At the DFT (PBEsol) level, a sheet of Nb2W2S4Te3Se shows a mean distance to the nearest neighbour of 2.501 Å, a height between the outermost atoms of 3.425 Å, a lattice constant a of 6.756 Å, a lattice constant b of 11.72 Å, a mean distance from Se to its 3 nearest neighbours of 2.557 Å and a mean distance from Te to its 3 nearest neighbours of 2.758 Å. At the DFT (PBE) level, NiAl$_4$ in R-3m shows a lattice constant a of 2.837 Å and a lattice constant c of 32.16 Å. At the DFT (PBEsol) level, a neutral O vacancy in CuCrO2 in C2/m (32-atom cell, from the pure elements) shows a formation energy of 4.60 eV. According to DFT (PBE), zinc-blende tin carbide has a computed band gap of 0.63 eV. According to RPBE, SnGeO4 in Cmmm has a computed smallest direct gap of 0.837 eV. According to HSEsol, a hexagonal-diamond germanium(11-20) slab in P6$_3$/mmc (6.0 Å film, hydrogen-capped) has an ionization energy of 5.44 eV. At the HSE06@PBE level, MgCd$_2$ZnO$_4$ in P3m1 shows a computed widest gap near the Fermi level of 1.547 eV and a computed gap between filled and empty levels of 1.547 eV. At the r2SCAN meta-GGA level, substitutional F on the O site in SrPd$_3$O$_4$ in Pm-3n (1 in 16) shows a substitution energy of -0.43 eV. According to r2SCAN meta-GGA, Mg$_3$ZnSe$_3$S in Cm has a density of 3.464 g/cm³, a mean distance to the nearest neighbour of 2.466 Å, a lattice constant a of 15.09 Å, a lattice constant b of 4.112 Å, a lattice constant c of 7.116 Å and a β of the conventional cell of 117.9 °. At the DFT (PBEsol) level, InGa4As3Sb2 in Cm shows a computed band gap of 0.00 eV. According to DFT (PBE), a neutral N vacancy (next to 3 Cr and 3 W) in W2MoCrN4 in Cm (24-atom cell, from the pure elements) (remark: doubtful: it includes the strain energy of another functional's geometry) has a formation energy of 1.07 eV. According to DFT (PBE), Pd4Si3Ge in Pm (remark: doubtful: it includes the strain energy of another functional's geometry) has an energy of mixing from PdGe and PdSi in the Pnma structure of 5.786 meV/atom.